{"formula": "orthorhombic La2B3C5", "sg": "Amm2", "xc": "r2SCAN", "formation energy [eV/atom]": -0.34}
{"formula": "tetragonal Ni3LiO4", "sg": "I4122", "xc": "HSE06", "formation energy [eV/atom]": -1.44}